DFT results

r2SCAN predicts that CdI2-type ferrous chloride has a density of states within about 0.2 eV of the Fermi level of 0.669 states/eV per atom, a mean Fermi velocity of 1.760 10⁵ m/s, a spin polarisation near the Fermi level of -100 % and a largest spin moment on one atom of 3.523 μB. As measured, FeCl2 (CdCl2 type, R-3m) has an ordered moment of 4.5 μB (for Fe, extrapolated to 0 K).

SevenNet-0 (machine-learned potential) gives the (10-10) surface of α-AgGaO2 [R-3m] (5.2 Å film) a surface energy of 0.93 J/m2.

r2SCAN gives a neutral Sc vacancy (site 1 of 2) in Sc2GaAlO6 [R3] (40-atom cell) a mean outward shift of the defect site's first shell of neighbours of 0.140 Å and a largest shift of a host atom of 0.267 Å.

PBE+D3(BJ) predicts that ordered MoS₁.₇₅Te₀.₂₅ [Pm] has a lattice constant a of 5.504 Å, a lattice constant b of 3.190 Å, a lattice constant c of 12.41 Å and a β of the conventional cell of 90.06 °.

PBEsol predicts that a neutral oxygen monovacancy (next to 2 Ga, 1 In and 1 Mg) in Mg₂InGa₃O₈ [R3̄m] (supercell size: 28 atoms, reference: pure elements) has a formation energy of 4.82 eV.

PBEsol predicts that a (001) surface slab of Y₂Al₃As₂ (thickness ≈ 14 Å, indices referred to the ordered cell, P substituted for the outermost As) has a mean distance to the nearest neighbour of 2.659 Å, a height between the outermost atoms of 11.88 Å and a distance from a replaced site to the nearest atom of the rest of the film of 2.494 Å.

PBEsol predicts that a (100)-oriented surface of marcasite-type ruthenium diarsenide [Pnnm] (10.9 Å thin film) has a work function of 4.82 eV.

PBE predicts that a (010)-oriented surface of Ga₃Sb₂P [Imm2] (6.2 Å thin film) has an ionization potential of 4.71 eV.

r2SCAN predicts that the (010) surface of In5P2AsSb2 [Cm] (6.5 Å film) has an ionization potential of 5.09 eV.

vdW-DF-C09 gives a sheet of TaMo3Se8 [Cm] (1 layer) a computed band gap of 0.00 eV.

PBEsol predicts that YScAl₂N₄ [R3̄m] has a lattice constant a of 3.112 Å and a lattice constant c of 30.05 Å.

PBE+D3(BJ) predicts that arsenic incorporated on the tellurium sublattice in Hf₂SSe₂Te [P3m1] (on 1 of 4 sublattice sites) has a substitution energy of 0.93 eV.

PBEsol gives the (11-20) surface of CuPt-ordered InAlP2 [R3m] (10.0 Å film) an electron affinity of 4.46 eV.

PBE+D3(BJ) predicts that the (010) surface of InTe [C2/m] (6.7 Å film) has an ionization potential of 4.75 eV.

RPBE+D3 predicts that InAlO₃ [R3c] (remark: doubtful) has a hole mass (harmonic mean over directions) of 2.712 m_e.

HSEsol gives a (101̄0)-oriented surface of Sn₂PbS₃ [P3̄m1] (14.5 Å thin film) an electron affinity of 4.03 eV.